According to r²SCAN, Ca₃Mo₂O₇ (Cmc2₁) (species: H2O O2) has an energy liberated on incorporation of H₂O of 1.15 eV per molecule, a relative mass taken up as H₂O in the first step of 3.3 %, an energy liberated on incorporation of O₂ of 6.53 eV per molecule and a relative mass taken up as O₂ in the first step of 7.5 %.